DFT (r2SCAN) gives O occupying an interstitial site at the coincidence boundary between Al3Sc(111) and N-terminated TiN(111) (solute coverage 1 atom per 0.87 nm², 1:4 coincidence cell, 0° rotation, TiN strained -3.4% and -3.4%) (remark: not checked against measurements; an idealized interface, with no sites tried inside the TiN) a segregation energy from an interstitial site in bulk Al3Sc (negative if bound) (most stable site) of -1.07 eV.